Computed values

Within PBEsol, InGaSe2 (P42/m) is found to have a hole conductivity effective mass (directional harmonic mean) of 0.716 m0, an elastic modulus C<sub>11</sub> of 21.32 GPa, an elastic modulus C<sub>12</sub> of 5.43 GPa, an elastic modulus C<sub>13</sub> of 6.31 GPa and an elastic modulus C<sub>33</sub> of 37.54 GPa.
Within HSEsol, Cr2AlN (P63/mmc) is found to have a calculated bandgap energy of 0.00 eV.